{"formula": "K2NaYP2", "sg": "P-4m2", "xc": "r²SCAN", "volume [Å³/atom]": 28.8}
{"formula": "CdVF₄", "sg": "P2₁/c", "case": "double counting: following, kelvin: 600", "xc": "PBEsol+DMFT at 600 K", "magnetic ions' share of the states at the poorer edge of the gap by DMFT, taken as 0 if there is no gap or a wide band sets it [%]": 1}
{"formula": "Li6NiCl8", "sg": "Fm-3m", "xc": "r²SCAN", "volume [Å³/atom]": 17.6}
{"formula": "AgF₄", "sg": "P2₁/c", "xc": "PBE", "density [g/cm³]": 3.68, "energy above competing phases [meV/atom]": 36, "cohesive energy [eV/atom]": 2.22, "states at Fermi level [per eV per atom]": 0.69}